* triclinic Cs2Al2O(AsO4)2 (P-1): r²SCAN mass per unit volume 3.83 g/cm^3, formation energy with respect to competing phases -30 meV per atom, E_coh per atom 4.91 eV per atom
* trigonal MgRh2P2 (P3221): r²SCAN mass per unit volume 5.82 g/cm^3, E_coh per atom 4.54 eV per atom, density of states at the Fermi level 0.052 per eV per atom
* monoclinic WTe2Cl4 (Cm), NSP calculation: r2SCAN+D4 mass per unit volume 4.70 g/cm^3, density of states at the Fermi level 0.614 per eV per atom
* orthorhombic YCoB4 (Imma): r²SCAN mass per unit volume 5.56 g/cm^3, formation energy with respect to competing phases 89 meV per atom, E_coh per atom 6.11 eV per atom, density of states at the Fermi level 0.27 per eV per atom
* tetragonal Cs2MgFeO4 (I-4): r2SCAN+U mass per unit volume 4.68 g/cm^3
* orthorhombic Ir2CoSi (Pnma): r²SCAN mass per unit volume 14.95 g/cm^3, formation energy with respect to competing phases 83 meV per atom, E_coh per atom 6.25 eV per atom, density of states at the Fermi level 0.35 per eV per atom
* rhombohedral Al3V3O8 (R-3m): r2SCAN+U mass per unit volume 4.37 g/cm^3
* tetragonal RbK3O2 (P42/mcm): r²SCAN mass per unit volume 2.88 g/cm^3, formation energy with respect to competing phases 8 meV per atom, E_coh per atom 2.63 eV per atom
* trigonal RaBaPo2 (P-3m1): r²SCAN mass per unit volume 6.59 g/cm^3, formation energy with respect to competing phases 74 meV per atom, E_coh per atom 3.72 eV per atom
* cubic indium monochloride (Fm-3m): r2SCAN+rVV10 mass per unit volume 3.96 g/cm^3, formation energy with respect to competing phases 96 meV per atom, E_coh per atom 2.89 eV per atom [lab value: InCl (P213): cohesive energy = 2.95 eV per atom; InCl (cubic, P213): density = 4.19 g/cm³ (298 K)]
* Cr3O7 (Immm): r2SCAN+U mass per unit volume 4.15 g/cm^3, formation energy with respect to competing phases 135 meV per atom, density of states at the Fermi level 0.23 per eV per atom
* tetragonal lithium orthothiostannate (I-4): r²SCAN mass per unit volume 2.38 g/cm^3, formation energy with respect to competing phases 44 meV per atom, E_coh per atom 3.54 eV per atom [lab value: Li4SnS4 (orthorhombic, Pnma): density = 2.552 g/cm³ (X-ray density)]
* trigonal Pb3ZrS2 (P-3m1): r²SCAN mass per unit volume 8.00 g/cm^3, E_coh per atom 4.22 eV per atom, density of states at the Fermi level 0.465 per eV per atom
* monoclinic Ba2(NH2)2S (C2/m): r²SCAN mass per unit volume 3.54 g/cm^3, E_coh per atom 3.88 eV per atom
* Np3Ru2Hg (P4/mmm): GGA-PBE mass per unit volume 14.65 g/cm^3, formation energy with respect to competing phases 111 meV per atom, E_coh per atom 4.80 eV per atom, density of states at the Fermi level 1.98 per eV per atom
* cubic CsAlTiO4 (F-43m): GGA-PBEsol mass per unit volume 3.26 g/cm^3
* Lu7P3S6 (P-31m), no spin: r²SCAN mass per unit volume 6.84 g/cm^3, E_coh per atom 5.75 eV per atom
* sulvanite-type copper tantalum selenide: r²SCAN mass per unit volume 6.30 g/cm^3, formation energy with respect to competing phases -91 meV per atom, E_coh per atom 4.31 eV per atom
* tetragonal Ca4MnO5 (I4/m): r2SCAN+U mass per unit volume 3.72 g/cm^3
* tetragonal Ti2ReB2 (P4/mbm): r²SCAN mass per unit volume 9.07 g/cm^3, formation energy with respect to competing phases -45 meV per atom, E_coh per atom 6.76 eV per atom, density of states at the Fermi level 0.21 per eV per atom
* tetragonal lead(II) selenide (I4/m): r²SCAN mass per unit volume 6.90 g/cm^3, formation energy with respect to competing phases 110 meV per atom, E_coh per atom 3.24 eV per atom [lab value: PbSe (Fm-3m): cohesive energy = 523 kJ/mol (heats of formation); PbSe (rock salt, Fm-3m): density = 8.26 g/cm³]
* orthorhombic KY2NiO5 (Immm): r2SCAN+U mass per unit volume 5.00 g/cm^3, formation energy with respect to competing phases 34 meV per atom, density of states at the Fermi level 0.28 per eV per atom
* Ag3Hf2F14 (C2/m): r²SCAN mass per unit volume 5.51 g/cm^3, E_coh per atom 4.51 eV per atom
* PbCl2-type calcium dichloride: r2SCAN+rVV10 mass per unit volume 2.72 g/cm^3, formation energy with respect to competing phases 33 meV per atom, E_coh per atom 4.39 eV per atom [lab value: CaCl2 (Pnnm): cohesive energy = 290.7 kcal/mol, or 4.202 eV per atom; CaCl2 (hydrophilite, Pnnm): density = 2.15 g/cm³]